DFT results

compound & space group & method & calculated E$_{g}$^dir [eV] & measured \\
\hline
K$_{3}$NaSn$_{3}$Se$_{8}$ & #125 & revPBE & 1.55 & - \\
rhombohedral SbI3 & R-3 & HSE & 3.07 & band gap 2.3 eV \\